bare Pd(111), surface Pd atom (bonded to 9 Pd, and to S of the adsorbate; 0.1 Å above the adsorbate-free surface's top heavy atom; one of 2 alike) beside intact adsorbed EtSH, coverage 0.95 per nm² | r²SCAN on r²SCAN+rVV10 geometries | Pd Bader charge (ground state): 0.02 e | final-state partial charge on Pd from Bader analysis, including the charge of the core hole: 0.21 e | initial-state Pd 3d5/2 CLS range over like atoms (max − min): 0.21 eV